1. gas-phase reaction Mg(hmds)2 → Mg(hmds) + hmds, hmds: bis(trimethylsilyl)amido: a collision-limit estimate on r2SCAN-D4//PBE0-D3(BJ) (remark: not checked against measurements) upper bound on log10(k∞/s⁻¹) at 200 °C -23.4, upper bound on log10(k∞/s⁻¹) at 300 °C -15.8, upper bound on log10(k∞/s⁻¹) at 400 °C -10.5
2. gas-phase reaction AsH2Br → AsH2 + Br: a collision-limit estimate on r2SCAN-D4//PBE0-D3(BJ) (remark: not checked against measurements) upper bound on log10(k∞/s⁻¹) at 200 °C -12.1, upper bound on log10(k∞/s⁻¹) at 300 °C -7.2, upper bound on log10(k∞/s⁻¹) at 400 °C -3.8
3. gas-phase reaction HfFCl3 → HfCl3 + F: a collision-limit estimate on ωB97M-V//PBE0-D3(BJ) (remark: not checked against measurements) upper bound on log10(k∞/s⁻¹) at 200 °C -55.6, upper bound on log10(k∞/s⁻¹) at 300 °C -43.0, upper bound on log10(k∞/s⁻¹) at 400 °C -34.2
4. gas-phase reaction AlMe → Al + Me: a collision-limit estimate on ωB97M-V//PBE0-D3(BJ) (remark: not checked against measurements) upper bound on log10(k∞/s⁻¹) at 200 °C -17.7, upper bound on log10(k∞/s⁻¹) at 300 °C -11.8, upper bound on log10(k∞/s⁻¹) at 400 °C -7.6
5. gas-phase reaction [ZnCl(OH)]2 → 2 ZnCl(OH): a collision-limit estimate on ωB97M-V//PBE0-D3(BJ) (remark: not checked against measurements) upper bound on log10(k∞/s⁻¹) at 200 °C -0.6, upper bound on log10(k∞/s⁻¹) at 300 °C 2.7, upper bound on log10(k∞/s⁻¹) at 400 °C 5.0
6. gas-phase reaction Si(GeH3)Cl3 → SiCl3 + GeH3: a collision-limit estimate on PBE0-D3(BJ) (remark: not checked against measurements) upper bound on log10(k∞/s⁻¹) at 200 °C -14.5, upper bound on log10(k∞/s⁻¹) at 300 °C -8.8, upper bound on log10(k∞/s⁻¹) at 400 °C -4.7
7. gas-phase reaction Ti(iPr)(OMe)3 → Ti(OMe)3 + iPr: a collision-limit estimate on CCSD(T)//PBE0-D3(BJ) (remark: not checked against measurements) upper bound on log10(k∞/s⁻¹) at 200 °C -3.0, upper bound on log10(k∞/s⁻¹) at 300 °C 1.2, upper bound on log10(k∞/s⁻¹) at 400 °C 4.2
8. gas-phase reaction BCl2(NHiPr) → BCl2 + NHiPr: a collision-limit estimate on r2SCAN-D4//PBE0-D3(BJ) (remark: not checked against measurements) upper bound on log10(k∞/s⁻¹) at 200 °C -36.6, upper bound on log10(k∞/s⁻¹) at 300 °C -26.7, upper bound on log10(k∞/s⁻¹) at 400 °C -19.7
9. gas-phase reaction In(NH2)2(NMe2) → In(NH2)(NMe2) + NH2: a collision-limit estimate on ωB97M(2)//PBE0-D3(BJ) (remark: not checked against measurements) upper bound on log10(k∞/s⁻¹) at 200 °C -15.3, upper bound on log10(k∞/s⁻¹) at 300 °C -9.4, upper bound on log10(k∞/s⁻¹) at 400 °C -5.3
10. gas-phase reaction GeH(NMe2)3 → Ge(NMe2)3 + H: a collision-limit estimate on ωB97M(2)//PBE0-D3(BJ) (remark: not checked against measurements) upper bound on log10(k∞/s⁻¹) at 200 °C -20.6, upper bound on log10(k∞/s⁻¹) at 300 °C -14.1, upper bound on log10(k∞/s⁻¹) at 400 °C -9.4
11. gas-phase reaction HfCl(NMe2)3 → Hf(NMe2)3 + Cl: a collision-limit estimate on ωB97M(2)//PBE0-D3(BJ) (remark: not checked against measurements) upper bound on log10(k∞/s⁻¹) at 200 °C -43.4, upper bound on log10(k∞/s⁻¹) at 300 °C -32.8, upper bound on log10(k∞/s⁻¹) at 400 °C -25.4
12. gas-phase reaction Al(NMe2) → Al + NMe2: a collision-limit estimate on ωB97M-V//PBE0-D3(BJ) (remark: not checked against measurements) upper bound on log10(k∞/s⁻¹) at 200 °C -23.9, upper bound on log10(k∞/s⁻¹) at 300 °C -16.8, upper bound on log10(k∞/s⁻¹) at 400 °C -11.8
13. gas-phase reaction P(nPr)3 → P(nPr)2 + nPr: a collision-limit estimate on r2SCAN-D4//PBE0-D3(BJ) (remark: not checked against measurements) upper bound on log10(k∞/s⁻¹) at 200 °C -8.7, upper bound on log10(k∞/s⁻¹) at 300 °C -3.5, upper bound on log10(k∞/s⁻¹) at 400 °C 0.1
14. gas-phase reaction AsCl2 → AsCl + Cl: a collision-limit estimate on PBE0-D3(BJ) (remark: not checked against measurements) upper bound on log10(k∞/s⁻¹) at 200 °C -18.8, upper bound on log10(k∞/s⁻¹) at 300 °C -12.8, upper bound on log10(k∞/s⁻¹) at 400 °C -8.6
15. gas-phase reaction InF3(C2H4) → InF3 + C2H4: a collision-limit estimate on CCSD(T)//PBE0-D3(BJ) (remark: not checked against measurements) upper bound on log10(k∞/s⁻¹) at 200 °C 8.0, upper bound on log10(k∞/s⁻¹) at 300 °C 9.4, upper bound on log10(k∞/s⁻¹) at 400 °C 10.3
16. gas-phase reaction GeF3(OH) → GeF2(OH) + F: a collision-limit estimate on ωB97M-V//PBE0-D3(BJ) (remark: not checked against measurements) upper bound on log10(k∞/s⁻¹) at 200 °C -39.1, upper bound on log10(k∞/s⁻¹) at 300 °C -29.2, upper bound on log10(k∞/s⁻¹) at 400 °C -22.2
17. gas-phase reaction [Sn(OtBu)2]2 → 2 Sn(OtBu)2: a collision-limit estimate on PBE0-D3(BJ) (remark: not checked against measurements) upper bound on log10(k∞/s⁻¹) at 200 °C 3.3, upper bound on log10(k∞/s⁻¹) at 300 °C 6.4, upper bound on log10(k∞/s⁻¹) at 400 °C 8.5
18. gas-phase reaction BF3(NH3) → BF3 + NH3: a collision-limit estimate on r2SCAN-D4//PBE0-D3(BJ) (remark: not checked against measurements) upper bound on log10(k∞/s⁻¹) at 200 °C 7.9, upper bound on log10(k∞/s⁻¹) at 300 °C 9.6, upper bound on log10(k∞/s⁻¹) at 400 °C 10.7
19. gas-phase reaction SiH3(CH2SiMe3) → SiH3 + CH2SiMe3: a collision-limit estimate on PBE0-D3(BJ) (remark: not checked against measurements) upper bound on log10(k∞/s⁻¹) at 200 °C -20.2, upper bound on log10(k∞/s⁻¹) at 300 °C -13.3, upper bound on log10(k∞/s⁻¹) at 400 °C -8.5
20. gas-phase reaction BMe2(CH2Ph) → BMe2 + CH2Ph: a collision-limit estimate on ωB97M-V//PBE0-D3(BJ) (remark: not checked against measurements) upper bound on log10(k∞/s⁻¹) at 200 °C -23.2, upper bound on log10(k∞/s⁻¹) at 300 °C -15.6, upper bound on log10(k∞/s⁻¹) at 400 °C -10.3
21. the gas-phase reaction Sn(SiH3)4 → Sn(SiH3)3 + SiH3: a collision-limit estimate on CCSD(T)//PBE0-D3(BJ) (remark: not checked against measurements) upper bound on log10(k∞/s⁻¹) at 200 °C -10.2, upper bound on log10(k∞/s⁻¹) at 300 °C -5.1, upper bound on log10(k∞/s⁻¹) at 400 °C -1.5
22. gas-phase reaction Sr(Me-amd)2 → Sr(Me-amd) + Me-amd, Me-amd: N,N'-dimethylacetamidinato: a collision-limit estimate on ωB97M-V//PBE0-D3(BJ) (remark: not checked against measurements) upper bound on log10(k∞/s⁻¹) at 200 °C -24.3, upper bound on log10(k∞/s⁻¹) at 300 °C -16.5, upper bound on log10(k∞/s⁻¹) at 400 °C -11.1
23. gas-phase reaction CdI → Cd + I: a collision-limit estimate on PBE0-D3(BJ) (remark: not checked against measurements) upper bound on log10(k∞/s⁻¹) at 200 °C 1.6, upper bound on log10(k∞/s⁻¹) at 300 °C 3.7, upper bound on log10(k∞/s⁻¹) at 400 °C 5.2
24. gas-phase reaction In(NMe2)(OH)2 → In(NMe2)(OH) + OH: a collision-limit estimate on r2SCAN-D4//PBE0-D3(BJ) (remark: not checked against measurements) upper bound on log10(k∞/s⁻¹) at 200 °C -17.1, upper bound on log10(k∞/s⁻¹) at 300 °C -10.9, upper bound on log10(k∞/s⁻¹) at 400 °C -6.6
25. gas-phase reaction IrCp(CO)(NMe3) → IrCp(NMe3) + CO: a collision-limit estimate on ωB97M-V//PBE0-D3(BJ) (remark: not checked against measurements; a species has a lower, rearranged form) upper bound on log10(k∞/s⁻¹) at 200 °C -9.9, upper bound on log10(k∞/s⁻¹) at 300 °C -4.9, upper bound on log10(k∞/s⁻¹) at 400 °C -1.4
26. gas-phase reaction SbMe2(OMe) → SbMe2 + OMe: a collision-limit estimate on r2SCAN-D4//PBE0-D3(BJ) (remark: not checked against measurements) upper bound on log10(k∞/s⁻¹) at 200 °C -11.6, upper bound on log10(k∞/s⁻¹) at 300 °C -6.4, upper bound on log10(k∞/s⁻¹) at 400 °C -2.8
27. gas-phase reaction B(OEt)3 → B(OEt)2 + OEt: a collision-limit estimate on ωB97M-V//PBE0-D3(BJ) (remark: not checked against measurements) upper bound on log10(k∞/s⁻¹) at 200 °C -41.0, upper bound on log10(k∞/s⁻¹) at 300 °C -30.1, upper bound on log10(k∞/s⁻¹) at 400 °C -22.4
28. gas-phase reaction GaCl2(NEtMe) → GaCl(NEtMe) + Cl: a collision-limit estimate on ωB97M-V//PBE0-D3(BJ) (remark: not checked against measurements) upper bound on log10(k∞/s⁻¹) at 200 °C -29.9, upper bound on log10(k∞/s⁻¹) at 300 °C -21.7, upper bound on log10(k∞/s⁻¹) at 400 °C -16.0
29. gas-phase reaction MoF5(SMe) → MoF5 + SMe: a collision-limit estimate on PBE0-D3(BJ) (remark: not checked against measurements) upper bound on log10(k∞/s⁻¹) at 200 °C 5.0, upper bound on log10(k∞/s⁻¹) at 300 °C 7.5, upper bound on log10(k∞/s⁻¹) at 400 °C 9.2
30. gas-phase reaction Ti(OMe)3(OiPr) → Ti(OMe)2(OiPr) + OMe: a collision-limit estimate on r2SCAN-D4//PBE0-D3(BJ) (remark: not checked against measurements) upper bound on log10(k∞/s⁻¹) at 200 °C -23.4, upper bound on log10(k∞/s⁻¹) at 300 °C -15.8, upper bound on log10(k∞/s⁻¹) at 400 °C -10.4
31. gas-phase reaction Ga(tBu)Cl2 → GaCl2 + tBu: a collision-limit estimate on r2SCAN-D4//PBE0-D3(BJ) (remark: not checked against measurements) upper bound on log10(k∞/s⁻¹) at 200 °C -7.1, upper bound on log10(k∞/s⁻¹) at 300 °C -2.4, upper bound on log10(k∞/s⁻¹) at 400 °C 0.8
32. gas-phase reaction SBr → S + Br: a collision-limit estimate on ωB97M(2)//PBE0-D3(BJ) (remark: not checked against measurements) upper bound on log10(k∞/s⁻¹) at 200 °C -11.2, upper bound on log10(k∞/s⁻¹) at 300 °C -6.7, upper bound on log10(k∞/s⁻¹) at 400 °C -3.5